HfTaMoC3 (P-3m1), at 10 GPa by SCAN → density of electronic states g(E) within roughly 0.4 eV on either side of the Fermi level 0.324 states/eV per atom
TaNbMo2S8 (Pm), -1.2% [010] uniaxial strain by rev-vdW-DF2 → density of electronic states g(E) within roughly 0.4 eV on either side of the Fermi level 0.511 states/eV per atom
Mo3ReS8 (Pmm2), -3% biaxial strain in the (010) plane by GFN1-xTB (tight binding) (remark: doubtful: it relaxed to a cell whose proportions differ from the given one's by over 8%) → density of electronic states g(E) within roughly 0.4 eV on either side of the Fermi level 0.253 states/eV per atom, strain energy per atom 18.70 meV per atom, mean in-plane stress (negative in compression) -5.771 GPa
LiAuSb (P4/nmm) by DFT-r2SCAN → density of electronic states g(E) within roughly 0.4 eV on either side of the Fermi level 0.461 states/eV per atom, total-energy difference E − E(ordered F-43m) 122.9 meV per atom
FeB-type TiSi (Pnma) by DFT-PBE → density of electronic states g(E) within roughly 0.4 eV on either side of the Fermi level 0.398 states/eV per atom
CuNi4FeS8 (F-43m), fixed CuCr4FeS8 cell by DFT (LDA) → density of electronic states g(E) within roughly 0.4 eV on either side of the Fermi level 0.669 states/eV per atom, spin polarisation of the electronic states near the Fermi level -18.68 %, largest atomic spin magnetic moment 2.248 μ_B
TiTa2Nb3N6 (P3m1), under biaxial strain of +0.8% in the (0001) plane by LAK → density of electronic states g(E) within roughly 0.4 eV on either side of the Fermi level 0.279 states/eV per atom
Nb3Ru2Al7 (Fmmm), under biaxial strain of -1.5% in the (100) plane by SCAN → density of electronic states g(E) within roughly 0.4 eV on either side of the Fermi level 0.646 states/eV per atom
ZrTi3Si8 (Pmm2) by DFT-r2SCAN → density of electronic states g(E) within roughly 0.4 eV on either side of the Fermi level 0.243 states/eV per atom
HfNbTi2O8 (Cmm2) by r2SCAN+D3(BJ)-ATM (remark: doubtful) → density of electronic states g(E) within roughly 0.4 eV on either side of the Fermi level 0.296 states/eV per atom, spin polarisation of the electronic states near the Fermi level 70.14 %
Ag12Sn3Sb (Pmm2), -3% [100] uniaxial strain by DFT-r2SCAN → density of electronic states g(E) within roughly 0.4 eV on either side of the Fermi level 0.242 states/eV per atom, strain energy per atom 4.474 meV per atom, uniaxial stress (tension positive) -2.612 GPa
La4MnFe3Si4 (P-4m2), +4.5% biaxial strain in the (110) plane, other dimensions held by DFT-PBEsol → density of electronic states g(E) within roughly 0.4 eV on either side of the Fermi level 0.984 states/eV per atom, spin polarisation of the electronic states near the Fermi level -14.48 %, largest atomic spin magnetic moment 1.153 μ_B, strain energy per atom 34.71 meV per atom, mean in-plane stress (negative in compression) 5.721 GPa
Co9Mn5 (P3m1) by DFT-PBE (remark: doubtful) → density of electronic states g(E) within roughly 0.4 eV on either side of the Fermi level 1.350 states/eV per atom, spin polarisation of the electronic states near the Fermi level -3.84 %, largest atomic spin magnetic moment 1.623 μ_B
Mn3IrP (P-4m2) by WC → density of electronic states g(E) within roughly 0.4 eV on either side of the Fermi level 0.985 states/eV per atom, largest atomic spin magnetic moment 2.751 μ_B
Sn5Ge (Cm) by DFT-PBEsol → density of electronic states g(E) within roughly 0.4 eV on either side of the Fermi level 0.114 states/eV per atom
Co3NiSi8 (Cmmm) by DFT-r2SCAN → density of electronic states g(E) within roughly 0.4 eV on either side of the Fermi level 0.254 states/eV per atom